DFT results

* Li<sub>2</sub>CuSb (P6<sub>3</sub>/mmc, hexagonal): r2SCAN (remark: without scattering by electrons; metallic, and in good metals electrons carry most of the heat; the lattice part leaves out scattering by electrons, so may be too high) lattice thermal conductivity κ<sub>a</sub> at 300 K from r2SCAN BTE calculations 5.44 W m⁻¹ K⁻¹, lattice thermal cond. κ<sub>latt</sub> ∥ b (T = 300 K, r2SCAN, Boltzmann eq.) 5.44 W m⁻¹ K⁻¹, lattice contribution to the c-axis thermal conductivity at 300 K from Boltzmann transport theory at the r2SCAN level 2.63 W m⁻¹ K⁻¹, isotopically pure average lattice thermal conductivity at 300 K (r2SCAN, BTE) 4.55 W m⁻¹ K⁻¹, largest principal value of the r2SCAN BTE lattice thermal conductivity tensor at 300 K 5.44 W m⁻¹ K⁻¹
* GaSb-I: r2SCAN+rVV10 lattice thermal conductivity κ<sub>a</sub> at 300 K from r2SCAN BTE calculations 37.93 W m⁻¹ K⁻¹, lattice thermal cond. κ<sub>latt</sub> ∥ b (T = 300 K, r2SCAN, Boltzmann eq.) 37.93 W m⁻¹ K⁻¹, lattice contribution to the c-axis thermal conductivity at 300 K from Boltzmann transport theory at the r2SCAN level 37.93 W m⁻¹ K⁻¹, r2SCAN BTE mean free path Λ<sub>50</sub> at 50% thermal conductivity accumulation at 300 K 482.8 nm, isotopically pure average lattice thermal conductivity at 300 K (r2SCAN, BTE) 38.90 W m⁻¹ K⁻¹, four-phonon scattering rate of heat-carrying phonons normalized to their total rate at 300 K (Boltzmann equation, r2SCAN functional) 21.7 % [experiment: thermal conductivity = 0.33 W/(cm K) (cubic, 300 K), thermal conductivity = 0.35 W/(cm K) (zincblende, 300 K)]
* Y<sub>2</sub>Pt<sub>2</sub>O<sub>7</sub> (Pnma, orthorhombic): r2SCAN lattice thermal conductivity κ<sub>a</sub> at 300 K from r2SCAN BTE calculations 5.57 W m⁻¹ K⁻¹, lattice thermal cond. κ<sub>latt</sub> ∥ b (T = 300 K, r2SCAN, Boltzmann eq.) 6.65 W m⁻¹ K⁻¹, lattice contribution to the c-axis thermal conductivity at 300 K from Boltzmann transport theory at the r2SCAN level 5.60 W m⁻¹ K⁻¹, r2SCAN BTE mean free path Λ<sub>50</sub> at 50% thermal conductivity accumulation at 300 K 92.5 nm, isotopically pure average lattice thermal conductivity at 300 K (r2SCAN, BTE) 5.96 W m⁻¹ K⁻¹, four-phonon scattering rate of heat-carrying phonons normalized to their total rate at 300 K (Boltzmann equation, r2SCAN functional) 8.0 %
* CrRh3O6 (Pc): r2SCAN (remark: without scattering by spins) lattice thermal conductivity κ<sub>a</sub> at 300 K from r2SCAN BTE calculations 41.81 W m⁻¹ K⁻¹, lattice thermal cond. κ<sub>latt</sub> ∥ b (T = 300 K, r2SCAN, Boltzmann eq.) 40.88 W m⁻¹ K⁻¹, lattice contribution to the c-axis thermal conductivity at 300 K from Boltzmann transport theory at the r2SCAN level 34.97 W m⁻¹ K⁻¹, isotopically pure average lattice thermal conductivity at 300 K (r2SCAN, BTE) 39.30 W m⁻¹ K⁻¹, largest principal value of the r2SCAN BTE lattice thermal conductivity tensor at 300 K 41.83 W m⁻¹ K⁻¹